First-principles data

r²SCAN predicts that Si1 Sr1 Y1 (I4/mmm) has a volume of 30.1 Å³/atom.
PBEsol gives Al2 Se5 (I4/m) (+1% [100] uniaxial strain) a calculated bandgap energy of 1.64 eV.
r²SCAN predicts that Au1 O4 Sr2 (I4/mmm) has a volume of 14.8 Å³/atom.
LDA predicts that Hf1 Si1 Ta1 (Fmmm) has a ΔEf of -0.69 eV atom⁻¹.
LDA predicts that Cd2SSe (I41/amd) has a volume of 20.2 Å³/atom.
HSE06 predicts that Cd3In3P3Se2S (Cm) (at 1 GPa) has a maximum first-shell Cd–neighbour separation r_max of 2.656 Å and a volumetric change of -1.577 %.
LDA gives TlSnBr3 (R-3) (on the lattice of TlSnCl3) (remark: without LO-TO splitting) a highest Γ-point phonon frequency of 162 cm^-1.
HSE06 predicts that Ni1 Ti1 V1 (I4mm) has a density of states N(E) averaged over approximately EF ± 0.2 eV of 0.704 states/eV per atom and a mean Fermi speed of 3.285 10⁵ m/s.